silver subfluoride (Ag2F) (space group P-3m1, #164), (0001) facet, terminated by half a plane of F over Ag
functional: r²SCAN
outward relaxation of surface F atoms relative to the slab center: -0.37 Å

Hf3C2N (space group Immm, #71), (011) facet, terminated by Hf over C, Hf and C
functional: r²SCAN
work function: 3.39 eV

calcium tungsten oxide (CaWO4) (space group I4_1/amd, #141), (100) facet, terminated by O over CaWO2, from the bulk band edges
functional: HSE06
valence band maximum below the vacuum level: 8.95 eV

RbPt2S3 (space group R-3m), self-trapped hole
functional: r²SCAN
remark: no self-trapped carrier was found
EST: 0.00 eV

6H-perovskite Ba3MgRu2O9, (0001) facet, terminated by half a plane of Mg over 3 O
functional: r²SCAN
energy of occupied surface states above the valence band maximum: 0.45 eV
depth of empty surface states below the conduction band minimum: 0.10 eV
scalar surface stress ½ Tr f (positive if tensile): -0.8 N/m

cubic perovskite strontium chromite (space group Pm-3m, #221), (211) facet, terminated by half a plane of O over SrCrO
functional: r²SCAN
E_surf: 0.76 J m⁻²

HoCo2Ge2 (space group I4/mmm), (101) surface, ending in Ho over Co
functional: r²SCAN
work function: 2.78 eV

bismuth sulphate (Bi2(SO4)3) (space group R-3, #148), (0001) facet, terminated by BiO3 over S3O3, from the bulk band edges
functional: HSE06
valence band maximum below the vacuum level: 8.52 eV

C15 ScIr2 (space group Fd-3m), (111) surface, ending in half a plane of Sc over Ir
functional: r²SCAN
work function: 3.96 eV

BaMgCoF6 (space group C2/c, #15), (111) facet, terminated by F over F and Co, from the bulk band edges
functional: r2SCAN+U
valence band maximum below the vacuum level: 6.18 eV

Ti2AlC MAX phase, isolated Mo impurity
functional: r²SCAN
remark: it replaces Ti
solution enthalpy at the solid solubility limit: 0.34 eV
solute-induced volume change: -3.6 Å³ per solute atom

ordered Mg0.25Zn0.75O (space group Pmn2_1, #31), substitutional lithium impurity at the zinc site, 4b position, fractional coordinates 0.25, 0.33, 0.5
functional: r2SCAN with HSE06 band edges
remark: further charges may be stable
luminescence band width at 300 K for capture of an electron by the defect with charge 0: 0.51 eV

SrSnO3 (space group Imma), (121) surface, ending in 2 O over O
functional: r²SCAN
E_surf: 1.40 J m⁻²

A-type lanthanum(III) oxide, substitutional zirconium impurity at the lanthanum site
functional: PBE0
remark: a level of Zr_La(0) may be missing
metastable (+1/0) CTL above the VBM: 5.18 eV
metastable (0/-1) CTL above the VBM: 5.19 eV

Hf3TaN (space group Pm-3m, #221), (110) facet, terminated by half a plane of Hf over HfTaN
functional: r²SCAN
outward relaxation of surface Hf atoms relative to the slab center: -0.42 Å

ScNiSn (space group P-62m, #189), isolated Cu impurity
functional: r²SCAN
remark: it replaces Ni; with a chemical potential of -0.55 eV for the replaced atom
solution energy relative to the elemental solute: -0.18 eV